DFT results

LC-ωPBE-D3(BJ)/SMD//B3LYP-D4 predicts that water-induced Si–N bond scission in aqueous Si(OH)3-N(CH3)2 (a molecular model of SiCN) (associative pathway in pure water, 3 extra explicit H2O) (remark: this method missed its lab check; ωB97M-V's Si-N barriers are far below those from measured etch rates) has an overall free-energy barrier ΔG‡ (25 °C, largest climb from the reactants or any earlier minimum) of 50.5 kJ/mol and a log10(k_Eyring/s⁻¹) per bond at 25 °C in pure water of 3.9.